Simulation summary

At the HSE12 level, CaMg2Pt3 (P4/mmm) (lattice parameters set to CaMg2Au3 values) shows a lowest optical phonon at the zone centre (negative if imaginary) of 49.54 cm⁻¹.

According to GGA-PBEsol, LiGaSTe (I212121) has a static permittivity of 9.7.

According to r2SCAN+SOC, CsCdBiCl6 (P312) has a volume of 36.4 Å³/atom.

According to GGA-PBEsol, V2CrMo2 (I4mm) has a density of states within about 0.4 eV of the Fermi level of 0.681 states/eV per atom, a highest zone-centre vibration of the computed cell of 313.9 cm⁻¹ and an energy of mixing from V2Cr3 and V2Mo3 in the I4/mmm structure of 27.11 meV/atom.